{"formula": "single CH4 molecule on free-standing 1L h-BN with a triangular N-centred four-atom vacancy whose 6 edge atoms are replaced by O", "xc": "transition-state theory on RPBE-D3(0) on r²SCAN+rVV10 geometries", "remark": "not checked against measurements; rough, by a factor of ten or more; no tunnelling", "log10(rate/s⁻¹) for single-pore barrier crossing from the gas (p = 1 bar, T = 25 °C)": -30.6, "log10(rate/s⁻¹) for single-pore barrier crossing from the gas (p = 1 bar, T = 400 °C)": -10.7}